DFT results

Within r2SCAN+rVV10, cubic Ca(100) on top of orthorhombic PtGe(001) is found to have a work of separation (WoS) of 2.88 J m⁻², a minimum interfacial distance of 2.83 Å and a contact potential difference (CPD) of -1.90 eV.

Within r2SCAN+rVV10, Cmce BaB2Se6(001) on Fm-3m Mg2Sn(110) is found to have a work of separation (WoS) of 0.522 J m⁻², a minimum interfacial distance of 2.51 Å and an interface dipole (ID) of 0.831 eV.